Computed values

crystal  space group  functional  net moment [μB/atom]
orthorhombic LiAg2VO4  #31  r2SCAN  0.00
tetragonal U4Co4GaAl  #83  r2SCAN  0.62
rhombohedral W4Sb2Se11  #146  optB86b-vdW  0.00
tetragonal NiAl3Ge3  #129  r2SCAN  0.00